## O vacancy with added H and OH near the interface of SiO2 on Si0.75Ge0.25(001) strained to Si, 0.3 angstroms inside the Si0.75Ge0.25 from interface 1
DFT-r2SCAN results
remark: one site in one model; shallow levels aren't counted; a lower structure may be missing
stable charge state across the Si0.75Ge0.25 band gap: 0.00 e

## B on Si's site near the interface of pseudomorphic Si0.75Ge0.25 on Si(001), 3.4 angstroms inside the Si0.75Ge0.25 from interface 1
HISS results
remark: one site in one model; shallow levels aren't counted
stable charge state across the Si0.75Ge0.25 band gap: -1 e